- C$_6$H$_3$ClN$_2$O$_4$ in P2$_1$/c: r2SCAN+rVV10 electrons per atom (filled shells, C 2p) 2.7, band centre from the valence band top (filled shells, C 2p) -4.76 eV, electrons per atom (filled shells, H 1s) 0.7, band centre from the valence band top (filled shells, H 1s) -5.55 eV, electrons per atom (filled shells, O 2p) 4.3, band centre from the valence band top (filled shells, O 2p) -3.40 eV
- Cs$_2$RbMgF$_5$ in Immm: r2SCAN energy of formation -3.21 eV/atom
- La$_2$SbN in P4/nmm: r2SCAN+rVV10 mean Bader basin volume (La) 22.5 Å³, mean Bader basin volume (Sb) 47.2 Å³, mean Bader basin volume (N) 15.1 Å³
- Pt$_2$Cu$_3$Au$_3$ in Immm: r2SCAN states at Fermi level with spin-orbit coupling 0.45 per eV per atom
- TiGaGe in Cmcm: r2SCAN mean Bader charge (Ti) 1.25 e, mean Bader charge (Ga) -0.32 e, mean Bader charge (Ge) -0.93 e
- Ac$_4$B$_4$Br$_5$ in C2/m: r2SCAN+rVV10 interband ε2 (3 eV) 5.5, interband ε2 (5 eV) 3.1
- CsAgPaTe$_4$ in P2$_1$/m: r2SCAN+rVV10 nearest neighbours (Ag–Te) 2.67 Å, nearest neighbours (Pa–Te) 2.98 Å, nearest neighbours (Cs–Te) 3.72 Å
- Li$_3$Sc$_2$HfS$_6$ in C2/m: r2SCAN absorption of a small sphere in water (400 to 700 nm) 0.59 μm²/μm³, absorption of a small sphere in water (700 to 1350 nm) 10 μm²/μm³
- K2HgBr2Cl2 in Pbam: r2SCAN+rVV10 energy of formation -1.54 eV/atom
- YCo$_4$Sn$_{12}$ in Im$\bar{3}$: r2SCAN mean Bader charge (Y) 1.58 e, mean Bader charge (Co) -0.55 e, mean Bader charge (Sn) 0.05 e
- MgPd$_7$As$_2$Te$_2$ in I4/mmm: r2SCAN field gradient Vzz (Mg) 0.02 ×10²¹ V/m², field gradient Vzz (As) -7.56 ×10²¹ V/m², field gradient's asymmetry (As) 0.00, quadrupole coupling size (As) 56.9 MHz, highest NQR line (As) 28.4 MHz, field gradient Vzz (Te) -14.6 ×10²¹ V/m²
- Sb$_2$PoSe$_2$ in R3m: r2SCAN+rVV10 shifted to the HSE06 gap refractive index at 589 nm (across c) 5.11, refractive index at 589 nm (along c) 7.35
- ZrMoO$_4$ in C2/m: r2SCAN+U shifted to the HSE06 gap refractive index at long wavelengths 2.36, electronic permittivity 5.58, refractive index at 589 nm 2.42, birefringence at long wavelengths 0.361, birefringence at 589 nm 0.314, onset of direct absorption at 1 per μm 1.71 eV
- Ru$_2$RhAl$_3$ in P4/mmm: r2SCAN interband ε2 (0.5 eV) 41, interband ε2 (0.75 eV) 17, interband ε2 (1 eV) 11, interband ε2 (1.25 eV) 8.6, interband ε2 (1.5 eV) 7.2, interband ε2 (2 eV) 6.9
- FeAl$_2$I$_8$ in C2/m: r2SCAN+U+rVV10 shifted to the HSE06 gap onset of direct absorption at 1 per μm 3.34 eV, theoretical onset above band gap 0.06 eV, onset of direct absorption at 10 per μm 3.67 eV, direct absorption at 589 nm 0.00 per μm, efficiency of an ideal solar cell 0.5 μm thick by direct absorption 2.0 %
- La$_3$Rh$_4$Si$_4$ in Immm: r2SCAN plasma frequency 2.93 eV, rms Fermi velocity 3.65 ×10⁵ m/s, resistivity times mean free path 22.1 ×10⁻¹⁶ Ω m², lowest plasma frequency 1.87 eV, highest plasma frequency 3.42 eV, resistivity times mean free path along best axis 15.7 ×10⁻¹⁶ Ω m²